We ran r2SCAN on a neutral Pd-site vacancy (site 2 of 3) in Lu3Pd4 (R-3) (cell size N_atoms = 28) and found that its mean radial displacement of the defect's first coordination shell (positive outward) is -0.029 angstrom and its largest displacement of a host atom is 0.046 angstrom.
We ran HISS on the In2TeMoO8(010) surface (Cmmm) (10.4-Å-thick slab) (remark: doubtful: it includes the strain energy of another functional's geometry) and found that its surface energy per unit area is 0.66 J m⁻².
When RuPdSb (F-43m) is calculated with r²SCAN+SOC, the average volume per atom is 18.5 Å³/atom.
We ran PBEsol on a neutral Cu-site vacancy in a sheet of copper aluminum telluride (cell size N_atoms = 36) and found that its calculated width of the largest electronic gap close to EF is 1.182 eV and its calculated HOMO-LUMO energy gap ΔEHL is 0.000 eV.
When a neutral Zr-on-Hf antisite defect in HfZr2MoN4 (P3m1) (cell size N_atoms = 32) is calculated with r2SCAN, the mean radial displacement of the defect's first coordination shell (positive outward) is 0.027 angstrom and the largest displacement of a host atom is 0.034 angstrom.
We ran LDA on the YScGa(100) surface (Pnma) (7.6-Å-thick slab) and found that its work function Φ is 3.99 eV.
We ran PET-OMat-S (machine-learned potential) on Ba2AuCu (Amm2) (remark: without LO-TO splitting) and found that its top zone-centre optical mode is 107 cm-1.
We ran r2SCAN on Sc incorporated on the vanadium sublattice in alpha-Sr2VO4 (I4/mmm) (1/5 substitution) and found that its electronic DOS in a window of about ±0.4 eV centered on the Fermi energy is 0.188 states/eV per atom, its spin polarization near EF is 92.47 %, its cell spin magnetic moment is 3 Bohr magnetons and its maximum site-projected spin moment is 0.637 Bohr magnetons.
We ran PBEsol on Mg5Pt6Al (Immm) and found that its electronic DOS in a window of about ±0.4 eV centered on the Fermi energy is 0.217 states/eV per atom, its shear modulus (VRH average) is 74.12 GPa, its Young's modulus (Voigt–Reuss–Hill average) is 190.5 GPa, its Voigt-Reuss-Hill Poisson ratio ν_VRH is 0.285, its polycrystalline longitudinal sound velocity is 4.515 km/s and its polycrystalline shear wave velocity is 2.476 km/s.
We ran BEEF-vdW on Ag5Cu3 (R-3m) and found that its calculated VBM–CBM gap is 0.00 eV.
We ran LDA on BaIrAl2In2 (Pmc2_1) and found that its electronic DOS in a window of about ±0.4 eV centered on the Fermi energy is 0.319 states/eV per atom.
We ran HSE06 on the (010) surface of ZrIrGa2 (Cmcm) (9.7 Å film) and found that its work function Φ is 3.81 eV.
When a neutral Al-site vacancy in Y3Cu2Al (P4/mmm) (cell size N_atoms = 24) is calculated with r2SCAN, the mean radial displacement of the defect's first coordination shell (positive outward) is -0.020 angstrom and the largest displacement of a host atom is 0.047 angstrom.
We ran vdW-DF-C09 on NbS2 (P-6m2) and found that its electronic DOS in a window of about ±0.4 eV centered on the Fermi energy is 0.714 states/eV per atom.
We ran r2SCAN on MnFePt2Ni8 (C2/m) and found that its density ρ is 11.38 g/cc, its average distance from each atom to its closest neighbor is 2.495 angstrom, its cell parameter a is 7.272 angstrom, its b-axis length is 7.297 angstrom, its lattice parameter c is 5.639 angstrom and its β angle of the conventional unit cell is 108.8 degrees.
When the (111) surface of K2IrBr6 (Fm-3m) (5.9 Å film) is calculated with MACE-MPA-0 (machine-learned potential), the surface energy per unit area is 0.00 J m⁻².
We ran r2SCAN on Si incorporated on the Zn sublattice in chalcopyrite zinc germanium diarsenide (1/16 substitution) and found that its cell parameter a is 5.684 angstrom, its lattice parameter c is 11.26 angstrom, its ⟨d⟩ from the doped site to its 4 NNs is 2.412 angstrom and its relative variation of the volume per atom is 0.980 %.
We ran PBEsol on the Sc2Au6In(010) surface (C2/m) (15.0-Å-thick slab) and found that its electronic DOS in a window of about ±0.2 eV centered on the Fermi energy is 0.521 states/eV per atom.
We ran TASK on the Au2Cu(001) surface (I4/mmm) (5.7-Å-thick slab) and found that its electronic DOS in a window of about ±0.2 eV centered on the Fermi energy is 0.248 states/eV per atom.
We ran PBEsol on the Hf5NbRu6(001) surface (Immm) (6.8-Å-thick slab) and found that its work function Φ is 4.43 eV.
We ran HSE06 on a neutral Zn self-interstitial in Zn3STe2 (C222) (cell size N_atoms = 24) and found that its calculated width of the largest electronic gap close to EF is 0.851 eV and its calculated HOMO-LUMO energy gap ΔEHL is 0.851 eV.
We ran AM05 on Se incorporated on the S sublattice (next to 3 Co and 1 S) in Co3CuS8 (R-3) (1/16 substitution) (remark: doubtful: it includes the strain energy of another functional's geometry) and found that its substitution energy E_sub is 0.07 eV.
We ran PBEsol on a freestanding sheet of ordered Hf0.8Zr0.2S0.2Te1.8 and found that its work function Φ is 4.86 eV.
When the (010) surface of Ta2SnO6 (C2/m) (7.7 Å film) is calculated with mBEEF, the valence band maximum below the vacuum level is 6.05 eV.
We ran PBEsol+SOC on Ni incorporated on the Ge sublattice in scheelite-type zirconium orthogermanate (1/4 substitution) and found that its calculated width of the largest electronic gap close to EF is 2.795 eV and its calculated HOMO-LUMO energy gap ΔEHL is 0.137 eV.
We ran r2SCAN on BaYMnS4 (P2_1/m) and found that its electronic DOS in a window of about ±0.4 eV centered on the Fermi energy is 0.233 states/eV per atom, its spin polarization near EF is 99.64 % and its maximum site-projected spin moment is 3.537 Bohr magnetons.
When In2GaSb3 (C2/m) is calculated with r2SCAN (remark: doubtful: the k-mesh, or the interpolation on it, may be too coarse), the cell parameter a is 7.202 angstrom, the b-axis length is 12.74 angstrom and the lattice parameter c is 4.212 angstrom.
We ran PET-OMat-S (machine-learned potential) on CoAl3 (P6_3/mmc) and found that its average volume per atom is 14.1 Å³/atom.
When MgTbNi (Cmcm) is calculated with HSE06, the calculated VBM–CBM gap is 0.00 eV.
When Bi incorporated on the Te sublattice (next to 3 In) in ordered In0.75Ga0.25Te0.25Se0.75 (Cm) (1/6 substitution) is calculated with r²SCAN+D3(BJ), the cell parameter a is 6.952 angstrom, the b-axis length is 4.014 angstrom, the lattice parameter c is 34.18 angstrom, the ⟨d⟩ from the doped site to its 3 NNs is 2.880 angstrom and the relative variation of the volume per atom is -0.150 %.
We ran r²SCAN+SOC on SrRuRhP2 (I-4m2) and found that its electronic DOS in a window of about ±0.2 eV centered on the Fermi energy is 0.306 states/eV per atom.
We ran PBEsol on the (100) surface of LaO3 (Cmcm) (10.1 Å film) and found that its surface energy per unit area is 1.24 J m⁻².